Simulation summary

Crystal; Symmetry; Case; Method; Remark; Result
CsRbLi₂Hg₂Te₄; Cmm2, No. 35; -; vdW-DF3-opt2; -; E_f -0.73 eV atom⁻¹
Pb₄SSe₂Te; R3m, No. 160; external pressure of 6 GPa; TASK; -; theoretical minimum direct band gap 1.107 eV
Rb₂PdTe₂; Immm, No. 71; -; r²SCAN; doubtful: two programs disagree under PBEsol; E_f -0.96 eV atom⁻¹
Ti₄InC₂Se; P6̄m2, No. 187; -; PBEsol; -; E_f -0.97 eV atom⁻¹